When Ga4N2PAs (space group P3m1) is calculated with MACE-MPA-0 (machine-learned potential), the formation enthalpy is -0.17 eV per atom. We ran optB88-vdW on TiMo3SSe7 (space group Pm) and found that its formation enthalpy is -0.83 eV per atom. We ran DFT (PBEsol) on Hf3Zr3PtLi (space group R3, no. 146) and found that its formation enthalpy is -0.12 eV per atom. We ran MACE-MPA-0 (machine-learned potential) on LaPtAl (space group C2/m, no. 12) and found that its formation enthalpy is -0.98 eV per atom. We ran WC on TaTi2Si2C5 (space group P3m1) and found that its formation enthalpy is -0.07 eV per atom. When Nb4Ru5Cu (space group C2/m) is calculated with PET-MAD-S 1.6 (machine-learned potential), the formation enthalpy is -0.21 eV per atom. We ran DFT (r2SCAN) on UIrGa5 (space group P4/mmm, no. 123) and found that its formation enthalpy is -0.48 eV per atom. When LaFeC2 (space group Cc, no. 9) is calculated with DFT (PBEsol), the formation enthalpy is -0.24 eV per atom. We ran PET-OMat-S (machine-learned potential) on Mn2CrGa3 (space group P4/mmm) (remark: not the ground state) and found that its formation enthalpy is -0.05 eV per atom. When Ca2BiI (space group Imma) is calculated with hybrid DFT (HSE06) (remark: doubtful: it includes the strain energy of another functional's geometry), the formation enthalpy is -1.27 eV per atom. When ordered LiSn0.5Ge0.5Te2 (space group Cm, no. 8) is calculated with DFT (PBEsol), the formation enthalpy is -0.41 eV per atom. We ran SCAN+rVV10 on Al13C2 (space group R-3m) and found that its formation enthalpy is 0.20 eV per atom.